First-principles data

amorphous SiO2 surface bearing 4.1 OH groups per nm², MoO2Cl2 adsorbed on a full inhibitor layer of tris(dimethylamino)(methyl)silane (bound by SiMe(NMe2)3 + H* → SiC5H15N2* + C2H7N; 1.4 per nm²), less one molecule per cell,, A = 1.45 nm² per cell by HSE06-D3(BJ)//r2SCAN+rVV10 (remark: not checked against measurements; one patch of a glass that a learned potential made; the slab has a lower form) => adsorption energy of the intact molecule, negative when bound -0.97 eV